DFT results

According to r²SCAN, Ti substituting for Si at the (113) twin boundary in C54 TiSi2 (substituting for Si 2.0 Å from the boundary plane, one antisite atom per 0.72 nm², with a the shortest axis and c the longest) (remark: not checked against measurements; the antisite atom relaxes over 1 Å off that site) has a solute segregation energy, referenced to a substitutional site in bulk TiSi2 (negative values favour segregation) of -0.94 eV.